Crystal; Space group; Theory; Result
MoNbPaO6; P-31c; HSE06; "sizes of the largest moments within atomic spheres (Mo) 1.79 μB; sizes of the largest moments within atomic spheres (Nb) 0.38 μB; sizes of the largest moments within atomic spheres (Pa) 0.12 μB"
Mn3Ni12Cu; P4/mmm; r2SCAN; "electrons per atom (filled shells, Mn 3d) 5.7; band centre from the Fermi level (filled shells, Mn 3d) -2.53 eV; electrons per atom (filled shells, Ni 3d) 8.8; band centre from the Fermi level (filled shells, Ni 3d) -2.09 eV; electrons per atom (filled shells, Cu 3d) 9.7; band centre from the Fermi level (filled shells, Cu 3d) -3.12 eV"
BaRh2F12; P-1; r2SCAN+rVV10; "elastic constant (C44) 16.1 GPa; elastic constant (C55) 18.2 GPa; elastic constant (C66) 19.8 GPa; elastic constant (C14) -2.4 GPa; elastic constant (C15) 2.0 GPa; elastic constant (C16) -4.5 GPa"
Rh4Sc2GeSi; Amm2; r2SCAN; "absorption of a small sphere in water (400 to 700 nm) 14 μm²/μm³; absorption of a small sphere in water (700 to 1350 nm) 6.5 μm²/μm³"
C5H5BF4KNO; Pbcm; r2SCAN+rVV10; mean Bader charge (F) -0.82 e
Ca2PbCdCl8; P2/m; r2SCAN+rVV10; "hole mass (at 6° from [10−1]) 0.74 m_e; hole mass (along b) 1.4 m_e; hole mass (at 9° from [101]) 5.7 m_e"
PtCuAu6; P4/mmm; r2SCAN; "electrons per atom (filled shells, Pt 5d) 9.2; band centre from the Fermi level (filled shells, Pt 5d) -2.37 eV; electrons per atom (filled shells, Cu 3d) 9.8; band centre from the Fermi level (filled shells, Cu 3d) -2.22 eV; electrons per atom (filled shells, Au 5d) 9.7; band centre from the Fermi level (filled shells, Au 5d) -4.31 eV"
Al4Zn3Ca; P4/mmm; r2SCAN; "quadrupole coupling size (Al) 0.884 MHz; highest NQR line (Al) 0.253 MHz"